Computed values

Q: What does LAK on r2SCAN geometries give for an In atom (neighbours O at 2.08, 2.10, 2.16, 2.20 and 2.25 Å; nearest metal Ga at 2.92 Å; 5.0 Å from the defect) at an O vacancy (charge +1; the missing O was bonded to 3 In; nearest metals In at 1.9 Å, In at 2.0 Å, In at 2.2 Å, Zn at 3.1 Å and In at 3.2 Å) in a-InGaZnO$_4$ (remark: a learned potential made the glass; it may ionize in a larger cell; this form is never the stable one in HSE06)?
A: The net s spin on the atom (in its PAW sphere) is 0.004 electrons, the net p spin on the atom (in its PAW sphere) is 0.002 electrons and the net d spin on the atom (in its PAW sphere) is 0.000 electrons.